Task: estimate the v2-sregTM result for the (110) facet of Pt₈Ir (space group I4/mmm) (11.7 Å thick).
Answer: density of states within about 0.2 eV of the Fermi level 1.777 states/eV per atom

Task: estimate the HSEsol+SOC result for the (100) facet of Ti₂HfO (space group Cmmm) (6.9 Å thick).
Answer: density of states within about 0.2 eV of the Fermi level 0.499 states/eV per atom

Q: What does DFT (PBEsol) give for the (100) facet of Al₃CuPt₄ (space group Fmmm) (4.0 Å thick)?
A: The density of states within about 0.2 eV of the Fermi level is 0.416 states/eV per atom.

Task: estimate the DFT (PBEsol) result for the (101̄0) facet of ZnMo₂ (space group P3̄m1) (19.1 Å thick).
Answer: density of states within about 0.2 eV of the Fermi level 0.632 states/eV per atom